Simulation summary

PBEsol gives Sr₂NiCuAs₂ (strontium nickel copper arsenide) (space group P6̄m2) (remark: doubtful) an unscreened plasma frequency along c of 0.567 eV.